| formula | space group | system | method | result |
|---|---|---|---|---|
| tetragonal MnCoGa | I4mm | - | r²SCAN | lowest zone-centre optic mode frequency (negative when imaginary) 198.6 cm⁻¹ |
| RbCdIrBr4Cl2 | C2 | - | GGA-PBEsol | lowest zone-centre optic mode frequency (negative when imaginary) 32.98 cm⁻¹; ε_∞ (isotropic average) 3.593; n_∞ (orientational average) 1.895 |
| tetragonal MgBeGe2P4 | I-4 | -3.6% biaxial strain in the (001) plane, other dimensions held | GGA-PBEsol | lowest zone-centre optic mode frequency (negative when imaginary) 90.12 cm⁻¹ |
| orthorhombic AlBNP | Pmc2_1 | +3% biaxial strain in the (100) plane | GGA-PBEsol | lowest zone-centre optic mode frequency (negative when imaginary) 165.2 cm⁻¹; lattice thermal conductivity at 300 K, averaged over x, y and z 51.86 W/(m·K); average lattice thermal conductivity of the isotopically pure crystal at 300 K 52.41 W/(m·K) |